formula	symmetry	method	remark	formation energy [eV per atom]
SnGe2Se3	I4/mmm	DFT (r2SCAN)	doubtful: it includes the strain energy of another functional's geometry	-0.2